DFT results

clean Ru(0001), HfI4 adsorbed on a full inhibitor layer of butanal (bound by butanal → C4H7O* + ½ H2; 3.8 per nm²), supercell area of 1.57 nm²
functional: r²SCAN+rVV10
remark: it binds more strongly between the inhibitors
d_min(I_molecule–O_inhibitor): 3.46 Å
vertical distance of the precursor's Hf above the undisturbed layer's highest heavy atom: 2.5 Å
net Bader charge of the adsorbed molecule: 0.04 e